Computed values

Calculations on Lu2Br5 in P2_1/m (+3% uniaxial strain parallel to [010]) with HISS (remark: doubtful: the average over energy may be far from the value at the Fermi level itself, and can even change the other way) yield a near-Fermi-level density of states (DOS, window half-width ≈ 0.4 eV) of 0.357 states/eV per atom. With PET-MAD-S 1.6 (machine-learned potential), we obtain for Ag2ZnGeSe2Te2 in P1 a bulk modulus B0 of 43 GPa.